First-principles data

Within r²SCAN, orthorhombic YMgAl (space group Imma) is found to have an interband imaginary permittivity ε″ at 0.5 eV of 70, an interband imaginary permittivity ε″ at 0.75 eV of 39, an interband imaginary permittivity ε″ at 1 eV of 26, an interband imaginary permittivity ε″ at 1.25 eV of 21, an interband imaginary permittivity ε″ at 1.5 eV of 23 and an interband imaginary permittivity ε″ at 2 eV of 20. rhombohedral La₈SiSe₄S₃ (space group R3̄m) was studied in r²SCAN+rVV10, where its occupied Se 4p band center relative to the Fermi level equals -4.18 eV, its n(S 3p) per atom summed over filled states equals 4.5 and its occupied S 3p band center relative to the Fermi level equals -4.65 eV. Within r²SCAN+U+rVV10, monoclinic MnGa₂Br₆ (space group C2/c) is found to have a ΔHf of -0.94 eV atom⁻¹. Within r²SCAN, NaCaOF (space group P4/mmm) is found to have a volume per atom of 13.1 Å³ per atom.